Simulation summary

SbIr₇ [No. 225] by DFT (PBEsol) → bulk modulus K 335 GPa